First-principles data

| Compound | Functional | Minimum Mo–Mo separation [Å] |
|---|---|---|
| Σ11 (113)[1-10] symmetric tilt grain boundary in bcc Mo | r2SCAN | 2.47 |